Within ωB97M-V/SMD//B3LYP-D4, the second transition state in the aqueous cleavage of the Hf-N bond of Hf(OH)3-NH2 (a cluster model of the oxidised surface of a nitride of Hf) by HCl (3 further explicit waters, etchant at 1 mol/L, its parts already together, a path on which the metal first binds the new group; at this point: Hf-N breaks and H transfer) is found to have a Wiberg bond order between the central Hf and the leaving N of 0.07, an IAO partial charge of the central Hf of 1.68 e and an IAO-derived partial atomic charge on the N being displaced of -0.84 e.